At the r²SCAN level, SrMnPdAs2 (I-4m2) shows an average partial charge on strontium by Bader partitioning of 1.44 e, an average partial charge on manganese by Bader partitioning of 0.83 e, an average partial charge on palladium by Bader partitioning of -0.45 e and an average partial charge on arsenic by Bader partitioning of -0.91 e.

According to r2SCAN+rVV10, HfSeS (P21/m) has a stiffness matrix element C46 of -3.3 GPa.

At the r²SCAN level, Nb3Ni20B6 (Fm-3m) shows a number of electrons in occupied 4d states per Nb atom of 4.3, a DOS-weighted average of E − EF over occupied Nb 4d states of -3.38 eV, a number of electrons in occupied 3d states per Ni atom of 8.8, a DOS-weighted average of E − EF over occupied Ni 3d states of -2.37 eV, a number of electrons in occupied 2p states per B atom of 2.8 and a DOS-weighted average of E − EF over occupied B 2p states of -4.81 eV.

At the r²SCAN level, Mn4GaAlC2 (P-6m2) shows a 400–700 nm absorption cross section per volume of a sphere in water in the small-particle limit of 12 μm²/μm³ and a 700–1350 nm absorption cross section per volume of a sphere in water in the small-particle limit of 4.3 μm²/μm³.

At the r²SCAN level, ScZn2Ga3 (Cmmm) shows a reflectivity for light of wavelength 450 nm of 69 %, a reflectivity for light of wavelength 550 nm of 68 %, a reflectivity for light of wavelength 633 nm of 69 % and a reflectivity for light of wavelength 650 nm of 69 %.

According to r²SCAN, SrCu3Si2 (C2/m) has a number of electrons in occupied 3d states per Cu atom of 9.7, a DOS-weighted average of E − EF over occupied Cu 3d states of -3.47 eV, a number of electrons in occupied 3p states per Si atom of 3.6 and a DOS-weighted average of E − EF over occupied Si 3p states of -3.05 eV.

At the r²SCAN level, CsTi2(PO3F)2(PO4)F2 (P2/c) shows a cell volume per atom of 16 Å^3/atom.

According to r²SCAN, Ca2Zn6Sn3 (P-62m) has a reflectivity for light of wavelength 450 nm of 63 %, a reflectivity for light of wavelength 550 nm of 58 %, a reflectivity for light of wavelength 633 nm of 51 % and a reflectivity for light of wavelength 650 nm of 51 %.